Computed values

[r²SCAN] VNi8B2 (C2/m): mean V Bader volume = 9.2 Å3, mean Ni Bader volume = 10.7 Å3, mean B Bader volume = 7.1 Å3
[r2SCAN+U] vanadyl selenite (P21/c): mean V Bader volume = 7.5 Å3, mean Se Bader volume = 14.2 Å3, mean O Bader volume = 13.9 Å3
[r²SCAN] La3Pd5Si (Imma): mean La Bader volume = 21.4 Å3, mean Pd Bader volume = 22.3 Å3, mean Si Bader volume = 13.9 Å3
[r²SCAN] Pt2Te (C2/m): mean Pt Bader volume = 18.9 Å3, mean Te Bader volume = 20.2 Å3
[r2SCAN+rVV10] BaRhPtBi2 (P21/m): mean Ba Bader volume = 26.2 Å3, mean Rh Bader volume = 22.3 Å3, mean Pt Bader volume = 27.2 Å3, mean Bi Bader volume = 25.7 Å3
[r2SCAN+rVV10] C2H5ClN4 (P21/c): mean C Bader volume = 8.6 Å3, mean H Bader volume = 3.7 Å3, mean N Bader volume = 13.3 Å3, mean Cl Bader volume = 34.4 Å3
[r²SCAN] Rh5Ir3 (Pmm2): mean Rh Bader volume = 13.5 Å3, mean Ir Bader volume = 14.6 Å3
[r2SCAN+rVV10] BaSrPtSi (R3m): mean Ba Bader volume = 41.1 Å3, mean Sr Bader volume = 40.5 Å3, mean Pt Bader volume = 31.1 Å3, mean Si Bader volume = 23.5 Å3
[r²SCAN] Y2Pd3Ag2 (C2/m): mean Y Bader volume = 14.4 Å3, mean Pd Bader volume = 20.0 Å3, mean Ag Bader volume = 21.9 Å3
[r²SCAN] Sr3Ir4Si4 (I-43m): mean Sr Bader volume = 17.8 Å3, mean Ir Bader volume = 25.6 Å3, mean Si Bader volume = 15.1 Å3
[r2SCAN+rVV10] C15H9Br2NO3 (P-1): mean C Bader volume = 10.2 Å3, mean H Bader volume = 6.5 Å3, mean O Bader volume = 15.4 Å3, mean N Bader volume = 7.3 Å3, mean Br Bader volume = 37.0 Å3
[r²SCAN] Ti2Rh3Pd3 (Pmmm): mean Ti Bader volume = 9.2 Å3, mean Rh Bader volume = 16.2 Å3, mean Pd Bader volume = 15.9 Å3
[r2SCAN+rVV10] Cs3PSe4 (Pnma): mean Cs Bader volume = 39.0 Å3, mean P Bader volume = 14.7 Å3, mean Se Bader volume = 40.1 Å3
[r²SCAN] Zr2IrZn (P21/m): mean Zr Bader volume = 14.7 Å3, mean Ir Bader volume = 26.9 Å3, mean Zn Bader volume = 18.6 Å3
[r²SCAN] Zr6FeNi (Amm2): mean Zr Bader volume = 19.7 Å3, mean Fe Bader volume = 21.4 Å3, mean Ni Bader volume = 21.0 Å3
[r2SCAN+rVV10] Ba2InZrTe5 (Cmc21): mean Ba Bader volume = 28.4 Å3, mean In Bader volume = 23.1 Å3, mean Zr Bader volume = 17.7 Å3, mean Te Bader volume = 43.7 Å3
[r²SCAN] Ti5Co4Ir (P4/mmm): mean Ti Bader volume = 9.7 Å3, mean Co Bader volume = 16.7 Å3, mean Ir Bader volume = 21.3 Å3
[r²SCAN] Y3PdGa5 (P-62m): mean Y Bader volume = 16.0 Å3, mean Pd Bader volume = 22.3 Å3, mean Ga Bader volume = 21.4 Å3
[r²SCAN] Sc5TaCo6 (Immm): mean Sc Bader volume = 10.6 Å3, mean Ta Bader volume = 15.8 Å3, mean Co Bader volume = 19.0 Å3
[r²SCAN] CaMn4Al8 (I4/mmm): mean Ca Bader volume = 13.2 Å3, mean Mn Bader volume = 17.9 Å3, mean Al Bader volume = 15.3 Å3
[r²SCAN] RhPt3Sn2 (Pmc21): mean Rh Bader volume = 16.8 Å3, mean Pt Bader volume = 18.5 Å3, mean Sn Bader volume = 14.5 Å3
[r²SCAN] Sr3Zn8 (Immm): mean Sr Bader volume = 20.4 Å3, mean Zn Bader volume = 23.8 Å3
[r2SCAN+rVV10] Ca2La4Sb3N2 (I4/mmm): mean Ca Bader volume = 16.0 Å3, mean La Bader volume = 22.7 Å3, mean Sb Bader volume = 50.9 Å3, mean N Bader volume = 18.2 Å3
[r²SCAN] CaGe(BO3)2 (C2/c): mean Ca Bader volume = 11.8 Å3, mean Ge Bader volume = 6.0 Å3, mean B Bader volume = 1.5 Å3, mean O Bader volume = 13.5 Å3
[r²SCAN] Pb4Hf2Nb2O13 (P1): mean Pb Bader volume = 22.8 Å3, mean Hf Bader volume = 9.9 Å3, mean Nb Bader volume = 9.1 Å3, mean O Bader volume = 13.9 Å3
[r²SCAN] LaAu5Ga2 (Immm): mean La Bader volume = 22.4 Å3, mean Au Bader volume = 22.1 Å3, mean Ga Bader volume = 13.9 Å3
[r2SCAN+rVV10] C6H5Cu2N5 (P21/c): mean Cu Bader volume = 12.8 Å3, mean C Bader volume = 9.9 Å3, mean N Bader volume = 16.7 Å3, mean H Bader volume = 5.1 Å3
[r²SCAN] MgCuZn4 (Pmma): mean Mg Bader volume = 6.1 Å3, mean Cu Bader volume = 14.7 Å3, mean Zn Bader volume = 16.7 Å3
[r²SCAN] ScTa5C4 (C2/m): mean Sc Bader volume = 8.3 Å3, mean Ta Bader volume = 14.9 Å3, mean C Bader volume = 12.0 Å3
[r²SCAN] NiTi4S8 (C2/m): mean Ni Bader volume = 10.3 Å3, mean Ti Bader volume = 8.8 Å3, mean S Bader volume = 23.0 Å3
[r²SCAN] Ag2Ga3Al6 (R-3m): mean Ag Bader volume = 19.8 Å3, mean Ga Bader volume = 19.1 Å3, mean Al Bader volume = 14.0 Å3
[r²SCAN] YScNiZn (F-43m): mean Y Bader volume = 15.6 Å3, mean Sc Bader volume = 12.4 Å3, mean Ni Bader volume = 24.4 Å3, mean Zn Bader volume = 23.2 Å3